Calculated properties

PbZrP2O8 (space group P-3m1, #164) by SevenNet-0 (machine-learned potential) => lowest optical phonon at the zone centre (negative if imaginary) -74.05 cm⁻¹
Ca2IrCuN2 (space group Pmmm) by PET-OMat-S (machine-learned potential) => lowest optical phonon at the zone centre (negative if imaginary) 68.21 cm⁻¹
Mg5S2Te3 (space group I-4m2) by DFT-PBEsol => lowest optical phonon at the zone centre (negative if imaginary) 38.97 cm⁻¹, mean electronic relative permittivity 5.258, long-wavelength refractive index (mean over directions) 2.293, birefringence (extraordinary less ordinary index) 0.011
CsPbO6I (space group P312, #149) by DFT-r2SCAN => lowest optical phonon at the zone centre (negative if imaginary) 52.88 cm⁻¹
hexagonal VB2 by DFT-HSE06 => lowest optical phonon at the zone centre (negative if imaginary) 485.0 cm⁻¹
NbS2 (space group R-3m, #166), under an applied pressure of 0.5 GPa by r2SCAN+D3(BJ) => lowest optical phonon at the zone centre (negative if imaginary) 222.9 cm⁻¹
CuAsS (space group P-3m1, #164) by DFT-HSE06 => lowest optical phonon at the zone centre (negative if imaginary) 54.21 cm⁻¹
Ni2CuAl3 (space group Cmmm), at 5 GPa by DFT-PBEsol => lowest optical phonon at the zone centre (negative if imaginary) 85.13 cm⁻¹
In3GaSb4 (space group R3m, #160) by DFT-PBEsol (remark: metallic, and in good metals electrons carry most of the heat; the lattice part leaves out scattering by electrons, so may be too high) => lowest optical phonon at the zone centre (negative if imaginary) 28.08 cm⁻¹, mean lattice thermal conductivity at 300 K 8.866 W/(m K), lattice thermal conductivity across the c axis at 300 K 9.437 W/(m K), mean lattice thermal conductivity at 300 K with a single isotope of each element 8.921 W/(m K)
SrBaNI (space group P63mc) by DFT-r2SCAN => lowest optical phonon at the zone centre (negative if imaginary) 32.84 cm⁻¹, mean lattice thermal conductivity at 300 K 1.801 W/(m K), lattice thermal conductivity across the c axis at 300 K 2.010 W/(m K), lattice thermal conductivity along the c axis at 300 K 1.384 W/(m K), mean lattice thermal conductivity at 300 K with a single isotope of each element 1.803 W/(m K)
SrPd2In (space group P63/mmc), +0.5% uniaxial strain along [11-20] by PET-OMat-S (machine-learned potential) => lowest optical phonon at the zone centre (negative if imaginary) 37.92 cm⁻¹
Rb2TeO2F4 (space group I4/m, #87), under uniaxial strain of -1.6% in the [001] direction by DFT-r2SCAN => lowest optical phonon at the zone centre (negative if imaginary) 52.61 cm⁻¹, mean electronic relative permittivity 2.124, long-wavelength refractive index (mean over directions) 1.458, birefringence (extraordinary less ordinary index) 0.043
Lu2PdAg (space group P4/mmm, #123), in the unit cell of Sc2PdAg by DFT-r2SCAN => lowest optical phonon at the zone centre (negative if imaginary) 82.31 cm⁻¹
NiFe3 (space group Pmmm, #47) by DFT-PBEsol (remark: doubtful) => lowest optical phonon at the zone centre (negative if imaginary) 153.8 cm⁻¹
InGa2SbAs2 (space group Cm, #8) by PET-OMat-S (machine-learned potential) => lowest optical phonon at the zone centre (negative if imaginary) 54.51 cm⁻¹, mean lattice thermal conductivity at 300 K 12.65 W/(m K), mean lattice thermal conductivity at 300 K with a single isotope of each element 12.75 W/(m K)
SrYPt2Zn2 (space group P-3m1) by DFT-PBEsol => lowest optical phonon at the zone centre (negative if imaginary) 67.01 cm⁻¹
rhombohedral Sb2Te3 (space group R-3m, #166), [11-20]–[0001] shear strain: +3.6% by DFT (LDA) => lowest optical phonon at the zone centre (negative if imaginary) 49.28 cm⁻¹
MgHg2Zn3S6 (space group P3m1), at 0.5 GPa by PET-MAD-S 1.6 (machine-learned potential) => lowest optical phonon at the zone centre (negative if imaginary) 20.56 cm⁻¹
BaSrMgWO6 (space group F-43m, #216), under an applied pressure of 5 GPa by DFT-PBEsol => lowest optical phonon at the zone centre (negative if imaginary) -68.82 cm⁻¹
Ti2SiSn (space group I-4m2), on the lattice of Ti2AlSn by DFT-r2SCAN => lowest optical phonon at the zone centre (negative if imaginary) 117.2 cm⁻¹, resistivity from phonons at 300 K (in the basal plane) 62.21 μΩ cm, resistivity from phonons at 300 K (along c) 46.54 μΩ cm, electron-phonon coupling constant λ 0.674, electrons' mean free path at 300 K 2.761 nm
Hf2MoN (space group Immm) by PET-OMat-S (machine-learned potential) => lowest optical phonon at the zone centre (negative if imaginary) 113.4 cm⁻¹
Ir3Au (space group R-3m) by MACE-MPA-0 (machine-learned potential) => lowest optical phonon at the zone centre (negative if imaginary) 48.40 cm⁻¹
Ca2Rh3Ni (space group R-3m, #166) by DFT-r2SCAN => lowest optical phonon at the zone centre (negative if imaginary) 102.8 cm⁻¹
In3B3As4Sb2 (space group P3m1, #156) by PET-OMat-S (machine-learned potential) => lowest optical phonon at the zone centre (negative if imaginary) 27.31 cm⁻¹